Computed values

A neutral P interstitial (P_{i}) in In8PAs3Sb4 (R3m) (48-atom cell, from the pure elements) was studied in MS1 (remark: doubtful: it includes the strain energy of another functional's geometry), where its formation energy equals 1.9 eV.
Within DD-PBE0, a Pb-for-In substitution (Pb_{In}) in InGaSeTe (P63mc) (1 in 8) (remark: doubtful) is found to have a calculated gap between filled and empty levels of 0.000 eV, a net spin moment of the cell of 0.500 μB and a largest spin moment on one atom of 0.084 μB.